Calculated properties

| crystal | space group | lab value | method | result |
|---|---|---|---|---|
| monoclinic Sc5 Te6 | C2/m | - | r2SCAN+rVV10 | theoretical density 5.57 g/cc; energy relative to competing phases 29 meV atom⁻¹; cohesive energy 4.70 eV/atom; DOS(EF) 0.58 per eV per atom |
| orthorhombic Ag2 Cd1 Se2 Sn1 Te2 | Fmm2 | - | r2SCAN+rVV10 | theoretical density 5.89 g/cc; energy relative to competing phases 49 meV atom⁻¹; cohesive energy 2.98 eV/atom; DOS(EF) 0.00 per eV per atom |
| monoclinic Au1 Si31 | Cm | - | r2SCANh | theoretical density 2.76 g/cc; energy relative to competing phases 69 meV atom⁻¹ |
| orthorhombic Ba1 O3 Zn2 | Immm | - | r2SCAN | theoretical density 6.57 g/cc; energy relative to competing phases 23 meV atom⁻¹; cohesive energy 4.26 eV/atom |
| Ni3IrSb8 | P2/m | - | r2SCAN | theoretical density 8.61 g/cc; energy relative to competing phases 29 meV atom⁻¹; cohesive energy 3.70 eV/atom; DOS(EF) 0.35 per eV per atom |
| tetragonal Ni2 Ta1 | I4/mmm | - | r2SCAN | theoretical density 12.80 g/cc; energy relative to competing phases 4 meV atom⁻¹; cohesive energy 6.07 eV/atom; DOS(EF) 0.39 per eV per atom |
| tetragonal Al1 Rb1 Te2 | I4/mcm | - | r2SCAN+rVV10 | theoretical density 4.49 g/cc; energy relative to competing phases -85 meV atom⁻¹; cohesive energy 3.34 eV/atom |
| orthorhombic Cs1 Cu1 Nd2 S4 | Cmcm | - | HSE06 | theoretical density 4.85 g/cc; energy relative to competing phases -21 meV atom⁻¹ |
| monoclinic Ag2 Ge1 Hg1 S3 Te1 | Cm | - | r2SCAN | theoretical density 5.93 g/cc; energy relative to competing phases 37 meV atom⁻¹; cohesive energy 2.87 eV/atom |
| tetragonal Ba2 O9 Zr5 | P4/mmm | - | r2SCAN | theoretical density 6.14 g/cc; energy relative to competing phases 114 meV atom⁻¹; cohesive energy 6.85 eV/atom; DOS(EF) 0.22 per eV per atom |
| rhombohedral Dy2 Sb1 Se1 | R-3m | - | r2SCAN+rVV10 | theoretical density 8.34 g/cc; energy relative to competing phases 6 meV atom⁻¹; DOS(EF) 0.36 per eV per atom |
| orthorhombic Fe1 Si1 Ti1 | Pnma | Fe1 Si1 Ti1 (ordered Fe2P-type superstructure, orthorhombic, Ima2): density 5.51 g/cm³ (X-ray density) | r2SCAN | theoretical density 5.45 g/cc; energy relative to competing phases -33 meV atom⁻¹; cohesive energy 5.32 eV/atom; DOS(EF) 0.25 per eV per atom |
| monoclinic ordered MgSiAs1.5P0.5 | C2 | - | r2SCAN | theoretical density 3.29 g/cc; energy relative to competing phases 2 meV atom⁻¹; cohesive energy 3.54 eV/atom |
| triclinic Ni4 O8 Pb1 | P-1 | - | r2SCAN | theoretical density 5.76 g/cc; cohesive energy 4.42 eV/atom |
| Y4ScN4 | I4/m | - | r2SCAN | theoretical density 5.32 g/cc; energy relative to competing phases 63 meV atom⁻¹; cohesive energy 6.13 eV/atom; DOS(EF) 0.20 per eV per atom |
| hexagonal Al1 Cu1 Y1 | P-62m | - | r2SCAN | theoretical density 5.22 g/cc; energy relative to competing phases -49 meV atom⁻¹; cohesive energy 4.36 eV/atom; DOS(EF) 0.60 per eV per atom |
| trigonal Cr1 In2 Te4 | P-3m1 | - | optB86b-vdW | theoretical density 5.74 g/cc; energy relative to competing phases 57 meV atom⁻¹; DOS(EF) 0.36 per eV per atom |
| monoclinic O9 Ti4 Tl2 | C2/m | - | r2SCAN | theoretical density 5.89 g/cc; energy relative to competing phases 1 meV atom⁻¹; cohesive energy 6.06 eV/atom |
| hexagonal MnNiGa | P63/mmc | - | r2SCAN | theoretical density 7.84 g/cc; energy relative to competing phases -29 meV atom⁻¹; cohesive energy 3.93 eV/atom; DOS(EF) 0.39 per eV per atom |
| rhombohedral Hg12 Mg3 Se16 V1 | R3m | - | r2SCAN+rVV10 | theoretical density 6.99 g/cc; energy relative to competing phases 70 meV atom⁻¹; cohesive energy 2.42 eV/atom; DOS(EF) 0.07 per eV per atom |
| W3Fe3C | Fd-3m | - | r2SCAN | theoretical density 13.92 g/cc; energy relative to competing phases 91 meV atom⁻¹; cohesive energy 6.46 eV/atom; DOS(EF) 0.70 per eV per atom |
| tetragonal Mo5Si3 | I4/mcm | density 8.2 g/cm³ (D8m) | r2SCAN | theoretical density 8.23 g/cc; energy relative to competing phases -28 meV atom⁻¹; cohesive energy 5.66 eV/atom; DOS(EF) 0.50 per eV per atom |
| RbSmO2 | R-3m | - | r2SCAN | theoretical density 6.12 g/cc; energy relative to competing phases -111 meV atom⁻¹ |
| CaNi4B4 | P42/n | - | r2SCAN | theoretical density 5.65 g/cc; energy relative to competing phases 51 meV atom⁻¹; cohesive energy 5.40 eV/atom; DOS(EF) 0.44 per eV per atom |
| RbP3O8 | P-3 | - | r2SCAN | theoretical density 3.27 g/cc; energy relative to competing phases 1 meV atom⁻¹; cohesive energy 5.04 eV/atom |
| In15RhTe8S16 | Cm | - | HSEsol | theoretical density 4.52 g/cc; energy relative to competing phases 99 meV atom⁻¹ |
| orthorhombic Ba3 Ga2 N4 | Pnna | density 6.148 g/cm³ (orthorhombic, calculated from X-ray cell) | r2SCAN+rVV10 | theoretical density 6.24 g/cc; energy relative to competing phases -30 meV atom⁻¹; cohesive energy 4.34 eV/atom |
| tetragonal B8 F32 Ga7 Lu1 | I-42m | - | r2SCAN | theoretical density 2.68 g/cc; energy relative to competing phases 132 meV atom⁻¹; cohesive energy 4.73 eV/atom |
| Sc2Ge | Pnma | - | r2SCAN+rVV10 | theoretical density 4.51 g/cc; energy relative to competing phases 79 meV atom⁻¹; cohesive energy 4.92 eV/atom; DOS(EF) 0.44 per eV per atom |
| orthorhombic Sb1 Sc1 Se3 | Pnma | - | r2SCAN+rVV10 | theoretical density 5.11 g/cc; energy relative to competing phases 5 meV atom⁻¹; cohesive energy 4.15 eV/atom |
| Zn35VO36 | P3m1 | - | r2SCAN | theoretical density 5.66 g/cc; energy relative to competing phases 13 meV atom⁻¹; cohesive energy 3.85 eV/atom; DOS(EF) 0.03 per eV per atom |
| cubic Hf3 N1 Pb1 | Pm-3m | - | r2SCAN | theoretical density 13.90 g/cc; energy relative to competing phases 297 meV atom⁻¹; cohesive energy 5.91 eV/atom; DOS(EF) 1.24 per eV per atom |